Simulation summary

DFT (PBEsol) predicts that neutral Nb on the Sc site in NbScSi (P4/nmm, tetragonal) (24-atom supercell, referenced to the pure elements) has a defect formation energy of 0.4 eV.
SevenNet-l3i5 (machine-learned potential) gives the neutral Mg vacancy (next to 3 Ge, 1 Ir, 4 Mg and 3 Pd) in PdIrMg$_4$Ge$_2$ (P$\bar{6}$m2, hexagonal) (32-atom supercell, referenced to the pure elements) a defect formation energy of -0.1 eV.
PET-OMAD-S (machine-learned potential) gives a neutral Sc vacancy in Y2ScGa2 (P4/mbm) (30-atom cell, from the pure elements) a defect formation energy of 1.8 eV.
PET-OMAD-S (machine-learned potential) predicts that neutral Ca on the Pb site in Pb$_2$PtCaO$_6$ (Cmmm, orthorhombic) (30-atom supercell, referenced to the pure elements) has a defect formation energy of -3.5 eV.